Computed values

compound	symmetry	theory	N(E) within ~0.2 eV of E$_F$ [states/eV per atom]	Fermi velocity averaged over the Fermi surface [10⁵ m/s]
nickel zinc germanide (NiZnGe)	Pmmm, no. 47	AM05	0.463	6.740